DFT results

CrTl2F6 (10-11) surface [P-3m1], 10.4 Å thick layer
functional: DFT-HSE06
largest local spin magnetic moment μ_spin: 1.757 μB

uranium nitride chloride [P4/nmm]
functional: OFR2
largest local spin magnetic moment μ_spin: 1.944 μB

FeSb2Se4 [P-1]
functional: DFT-HSE06
remark: not the ground state
largest local spin magnetic moment μ_spin: 3.508 μB

CrCuBaTe3 [P21/m]
functional: PBE0
largest local spin magnetic moment μ_spin: 3.458 μB

K4HClBr2 [P2/m], Cl-site Se, 1 out of 4
functional: rMS-RPBEl
remark: doubtful: differences from other cells or methods may come from unequal k-meshes, smearings or other settings
largest local spin magnetic moment μ_spin: 0.515 μB

Cu2USr2S5 (010) surface [C2/m], 3.9 Å thick layer
functional: DFT-HSE06
largest local spin magnetic moment μ_spin: 1.822 μB

SnVBaF6 [P1]
functional: DFT-PBEsol
largest local spin magnetic moment μ_spin: 2.225 μB

Cs2AgFeCl6 [Fm-3m], (110) surface, 10.7 Å film
functional: DFT-HSE06
remark: not the ground state
largest local spin magnetic moment μ_spin: 4.160 μB

YAsS [Pnma], S-site P, 1 out of 16
functional: DFT-r2SCAN
largest local spin magnetic moment μ_spin: 0.457 μB

monoclinic indium orthoniobate, In-site Ag, 25% Ag-doped
functional: vdW-DF
largest local spin magnetic moment μ_spin: 0.696 μB

GaCrB2O6 [R-3]
functional: PBEsol+U
largest local spin magnetic moment μ_spin: 2.918 μB

L12 MnPd3 [Pm-3m], (111) surface, 8.9 Å film
functional: HISS
largest local spin magnetic moment μ_spin: 4.608 μB